DFT results

Crystal  Symmetry  Method  Mean atomic volume [Å³ per atom]
BaGaAu4 intermetallic  P6/mmm  PBEsol  22.9
InGa4Al3Sb4As4  Pm  PET-OMat-S (machine-learned potential)  27.5